Simulation summary

crystal & symmetry & functional & permittivity at 633 nm (ε1) & permittivity at 633 nm (ε2) \\
\hline
Y4Ni4Bi3Sb5 & P-4m2 & r²SCAN & 0.34 & 9.9 \\
Sr$_2$AgAu$_4$Zn$_3$ & P$\bar{4}$m2, tetragonal & r²SCAN & -13 & 15 \\
Ni$_2$Te$_3$ & R$\bar{3}$m, rhombohedral & r2SCAN+rVV10 & -10 & 17 \\
Ba$_2$Ag$_2$Zn$_{15}$ & R$\bar{3}$m, rhombohedral & r²SCAN & -14 & 26 \\
VCr2Fe & F-43m & r²SCAN & 5.2 & 25 \\
LaY$_2$Te$_3$ & Immm, orthorhombic & r2SCAN+rVV10 & -1.5 & 3.6 \\
LaNiAl$_4$Ge$_2$ & R$\bar{3}$m, rhombohedral & r²SCAN & 10 & 21 \\
Y5Ir2Ag & I4/mcm & r²SCAN & -5.4 & 17 \\
LaSc$_2$Ga$_4$ & Immm, orthorhombic & r²SCAN & 0.78 & 15 \\
Co2AlGe & P4/mmm & r²SCAN & 6.1 & 12 \\
AcMg2In2 & I4/mmm & r²SCAN & -2.7 & 20 \\
YbIrGe & Pnma & r²SCAN & 1.8 & 15 \\
VFe & Pm$\bar{3}$m, cubic & r²SCAN & 3.5 & 16 \\
ordered YSe$_{0.2}$S$_{0.8}$ & C2/m, monoclinic & r²SCAN & -7.2 & 2.4 \\
TbRhZn & Pnma, orthorhombic & r²SCAN & -0.88 & 23 \\
Ti$_5$NbSb$_2$ & P$\bar{4}$m2, tetragonal & r²SCAN & -2.0 & 25 \\
Sc$_4$AuSiN & Cmcm, orthorhombic & r²SCAN & 7.4 & 18 \\
Bi$_3$Sb$_2$Te$_2$ & C2/m, monoclinic & r2SCAN+rVV10 & 8.7 & 35 \\
La$_5$RuTe$_2$ & Pbam, orthorhombic & r2SCAN+rVV10 & -1.7 & 13 \\
Sr$_2$Ga$_7$Si & P$\bar{4}$m2, tetragonal & r²SCAN & 2.3 & 26 \\
Hf$_2$Rh$_9$Sn & P4/mmm, tetragonal & r²SCAN & -14 & 23 \\
SrCu$_4$As$_2$ & R$\bar{3}$m, rhombohedral & r²SCAN & 8.6 & 19 \\
La$_3$NbSb$_5$ & P6$_3$/mcm, hexagonal & r2SCAN+rVV10 & 3.0 & 17 \\
Y$_2$Fe$_3$Co & R$\bar{3}$m, rhombohedral & r²SCAN & -4.4 & 22 \\
La3Ir2 & R-3 & r²SCAN & 5.5 & 22 \\
AuAsTe$_4$ & C2/m, monoclinic & r2SCAN+rVV10 & -28 & 11 \\
Mg$_2$NiZn$_2$ & C2/c, monoclinic & r²SCAN & -9.6 & 22 \\
Sc$_6$AlSb$_2$ & P$\bar{6}$2m, hexagonal & r²SCAN & -0.45 & 16 \\
W$_2$Mo & C2/m, monoclinic & r²SCAN & 5.2 & 29 \\
Sc3Pd2In3 & P-62m & r²SCAN & -5.2 & 18 \\
LaPt4Cu & P-6m2 & r²SCAN & -3.2 & 23 \\
Rh$_3$Zn$_2$ & P4/mmm, tetragonal & r²SCAN & -8.6 & 20 \\